First-principles data

Task: estimate the DFT-r2SCAN result for Ca3F2Sn in Cmcm, orthorhombic (remark: without LO-TO splitting).
Answer: highest zone-center phonon 407 cm⁻¹